Calculated properties

Tl4V2O7 (P-3m1)
functional: DFT (r2SCAN)
c$_{v}$ at 298 K: 0.256 J/(g K)

Rb$_{2}$AgVSe$_{4}$ (Fddd, orthorhombic)
functional: r²SCAN+rVV10
c$_{v}$ at 298 K: 0.294 J/(g K)

CuAlP$_{2}$S$_{6}$ (R3, rhombohedral)
functional: r²SCAN+rVV10
c$_{v}$ at 298 K: 0.607 J/(g K)

α-FeO(OH)
functional: r²SCAN+U
c$_{v}$ at 298 K: 0.698 J/(g K)

Nd$_{3}$Si$_{2}$O$_{8}$Cl (C2/c, monoclinic)
functional: DFT (r2SCAN)
c$_{v}$ at 298 K: 0.390 J/(g K)

LaBiSe$_{3}$ (P2$_{1}$/m, monoclinic)
functional: r²SCAN+rVV10
c$_{v}$ at 298 K: 0.208 J/(g K)

Na2Ge3P3 (C2/m)
functional: DFT (r2SCAN)
c$_{v}$ at 298 K: 0.508 J/(g K)

KF (Pm-3m)
functional: DFT (r2SCAN)
c$_{v}$ at 298 K: 0.811 J/(g K)